DFT results

HSE06 gives the Gd_Hf defect in tetragonal hafnia an off-center displacement of Gd (charge state +1) of 0.10 Å.